First-principles data

With DFT-PBEsol, we obtain for a V_N defect in the TiN(001)–a-HfO2–TiN(001) sandwich (located in the electrode at a distance of 4.2 Å from interface #1, CN = 6 (Ti), areal concentration 8.6×10¹³ cm⁻²) (remark: one site in one model; only its sign was checked against measurements) an electron injection barrier shift (positive = EWF increase) of 0.00 eV.